First-principles data

formula, space group, system, measured, method, remark, result
Ti2CoSb, P21/m, -, -, r2SCAN, -, length of lattice vector a 5.394 angstrom; lattice parameter b 3.648 angstrom; cell parameter along the c axis 7.223 angstrom; mass density 6.765 g/cc; average nearest-neighbor distance 2.439 angstrom; lattice angle β of the conventional cell 107.3 °
tetragonal VPt₄, I4/m, -, -, r2SCAN, -, V/N 14.8 Å3/atom
HfTiS4, P-3m1, 1 + 1 superlattice, -, rVV10, doubtful: the gap is so narrow that the bands may be inverted, directionally averaged hole effective mass (harmonic mean) 0.602 mₑ
tetragonal TiIr, P4/mmm, -, "TiIr (phase not stated): band gap = 0 eV (a metal, no gap)", vdW-DF3-opt1, -, computed energy gap 0.00 eV
hexagonal Ag₂CuNiIn₄, P6̄m2, "SL with (m, n) = (2, 2)", -, SOGGA, -, electronic DOS in a window of about ±0.4 eV centered on the Fermi energy 0.404 states/eV per atom
orthorhombic TlAlPSb, Pmm2, -, -, HSE06, -, computed energy gap 0.30 eV
orthorhombic ordered NbSe₀.₅S₀.₅, Pmm2, "SL with (m, n) = (2, 2)", -, TPSS, -, electronic DOS in a window of about ±0.4 eV centered on the Fermi energy 0.668 states/eV per atom
V₂CSn MAX phase, -, -, -, PET-MAD-S 1.6 (machine-learned potential), -, stiffness matrix element C44 89.91 GPa; Poisson's ratio (Voigt–Reuss–Hill average) 0.269; polycrystalline longitudinal sound velocity 5.973 km s⁻¹; transverse elastic wave velocity in the polycrystal 3.360 km s⁻¹; elastic Debye temperature θD 468.3 K
NaLiB2C2, P-6m2, 2 + 2 superlattice, -, r2SCAN, -, directionally averaged hole effective mass (harmonic mean) 0.554 mₑ
orthorhombic CdHgOTe, I2₁2₁2₁, "SL with (m, n) = (1, 1)", -, r2SCAN, -, reflectance R at λ = 589 nm 35.21 %; refractive index at a wavelength of 589 nm 3.098; k at 589 nm 1.528; refractive index at a wavelength of 193 nm 1.787; k at 193 nm 1.824
Hf2Sn, I4/mmm, -, -, HSE06, -, V/N 21.8 Å3/atom
hexagonal ordered TiSe₀.₅S₀.₅, P6̄m2, "SL with (m, n) = (1, 1)", -, HSE06, -, electronic DOS in a window of about ±0.4 eV centered on the Fermi energy 0.367 states/eV per atom
tetragonal LaNbVSi₂C, P4/mmm, "SL with (m, n) = (1, 1)", -, MACE-MPA-0 (machine-learned potential), -, ΔEf -0.64 eV per atom
monoclinic Cs₂PdBiSb, C2/m, "SL with (m, n) = (2, 2)", -, r2SCAN, doubtful, directionally averaged hole effective mass (harmonic mean) 1.213 mₑ
tetragonal Co₂Ag, I4/mmm, -, -, r2SCAN, -, computed energy gap 0.00 eV
tetragonal MgAl₂Se₄, I4̄, -, -, TPSS, -, computed energy gap 2.92 eV
orthorhombic ordered BaAg₂ZnSi₀.₅Ge₀.₅, Pmm2, "SL with (m, n) = (1, 1)", -, PBEsol, -, V/N 22.1 Å3/atom
monoclinic CoPtCu, C2/m, -, -, BEEF-vdW, -, electronic DOS in a window of about ±0.4 eV centered on the Fermi energy 1.018 states/eV per atom; spin polarization P close to the Fermi level -64.61 %; maximum local spin moment 1.752 μ_B
tetragonal ordered ScAgCuIn₀.₅Ga₀.₅, P4̄m2, "SL with (m, n) = (3, 3)", -, HSE06, -, electronic DOS in a window of about ±0.4 eV centered on the Fermi energy 0.284 states/eV per atom
Fe2MnPt, P-6m2, -, -, PBEsol, -, V/N 12.9 Å3/atom
1T-VTe2, P-3m1, -, -, LDA (VWN), -, electronic DOS in a window of about ±0.4 eV centered on the Fermi energy 0.847 states/eV per atom; spin polarization P close to the Fermi level 9.60 %; maximum local spin moment 0.490 μ_B
scheelite-type BaMoO₄, I4₁/a, -, -, PBEsol, doubtful, CBM effective mass 2.34 mₑ
VPt, P4/mmm, -, -, RPA@r2SCAN, -, ΔEf -0.62 eV per atom
tetragonal Fe₃Pd₄Ni, I4/mmm, -, -, PBEsol, -, V/N 13.0 Å3/atom
cubic Nb₃S, Pm3̄n, -, -, PBEsol, -, ΔEf -0.28 eV per atom
rhombohedral Y₂CSe, R3m, -, -, PBEsol, -, V/N 19.6 Å3/atom
Ag2InGaO4, P2/m, 1 + 1 superlattice, -, mBEEF, -, CBM effective mass 0.32 mₑ
monoclinic K₂CAs₂, C2/m, -, -, LDA, doubtful, CBM effective mass 1.23 mₑ
monoclinic Ti₂TaNbC₃, Cm, "SL with (m, n) = (1, 1)", -, PET-OMAD-S (machine-learned potential), -, V/N 11.8 Å3/atom
TiSeS, Imma, 1 + 1 superlattice, -, TPSS, -, computed energy gap 0.00 eV
monoclinic Ta₆FeRu, C2/m, "SL with (m, n) = (2, 2)", -, PET-OMat-S (machine-learned potential), -, ΔEf -0.11 eV per atom
Ag2AuIn, P3m1, -, -, PBEsol+D3(BJ), -, electronic DOS in a window of about ±0.4 eV centered on the Fermi energy 0.258 states/eV per atom